AlAs (aluminium arsenide) (F-43m) (relaxed [100] tensile loading at a fixed hydrostatic pressure of 8 GPa, with the pressurized crystal as the stress and strain reference) was studied in r2SCAN, where its distance between the Al-As neighbours that the load stretches most (at 0% tensile strain) equals 2.387 Å, its distance between the Al-As neighbours that the load stretches most (at 1% tensile strain) equals 2.389 Å, its distance between the Al-As neighbours that the load stretches most (at 2.5% tensile strain) equals 2.392 Å, its distance between the Al-As neighbours that the load stretches most (at 5% tensile strain) equals 2.399 Å, its distance between the Al-As neighbours that the load stretches most (at 7.5% tensile strain) equals 2.408 Å and its distance between the Al-As neighbours that the load stretches most (at 10% tensile strain) equals 2.418 Å.